First-principles data

Calculations on a freestanding Hf₀.₅Zr₀.₅O₂ membrane with (010) faces and 5 cation layers, derived from the polar oIII polymorph (Pca2_1) (polar axis c, Hf and Zr in alternate planes, bare) with HSE06 on r²SCAN+rVV10 geometries (remark: not checked against measurements; it may have no barrier to the lower form; only metastable) yield a specific surface energy (mean of both faces) of 1.84 J/m^2, an energy difference E − Em (m: bulk monoclinic P21/c phase) of 676.4 meV per cation and an unsigned vacuum potential jump ΔV_vac between opposite faces of 0.16 eV.

With DFT-PBEsol, we obtain for the (30-32) surface plane of Co in P6₃/mmc (unreconstructed, terrace ending in a close pair of planes, vicinal to (10-11), second lowest-energy edge termination in PBEsol, whose least coordinated atom is Co with 6 neighbours) (remark: not checked against measurements) a specific surface energy of 3.08 J/m^2. Experimentally, Co (phase not stated) has a mean surface energy of 2.282 J/m² (high temperature, printed temperature unit doubtful).

Calculations on an unsupported (010) nanosheet comprising 6 cationic layers of antipolar Pbca-HfO₂ (indexed on a 10.0 × 5.2 × 5.0 Å cell, with 2 × (O replaced by 2 F) on each face per 50 Å² cell) with LDA on r²SCAN+rVV10 geometries (remark: not checked against measurements) yield a specific surface energy (mean of both faces, relative to the crystal and free HF and H2O at 0 K) of 0.07 J/m^2, a ΔE vs. bulk m-phase (P21/c) and free HF and H₂O at 0 K of 47.5 meV per cation, a parent-crystal ΔE vs. bulk monoclinic (P21/c) of 28.9 meV per cation and an unsigned vacuum potential jump ΔV_vac between opposite faces of 0.00 eV.

Calculations on a freestanding (110)-oriented tetragonal ZrO₂ (P42/nmc) thin film with a thickness of 6 cation layers (indexed on a 3.6 × 3.6 × 5.2 Å cell, with 1 HCl taken up on each face per 26 Å² cell) with r²SCAN on r²SCAN+rVV10 geometries (remark: not checked against measurements; it may have no barrier to the lower form; only metastable) yield a specific surface energy (mean of both faces, relative to the crystal and free HCl at 0 K) of 0.86 J/m^2 and an energy above the monoclinic bulk (space group P21/c), with HCl referenced to the free molecule at 0 K of 316.4 meV per cation.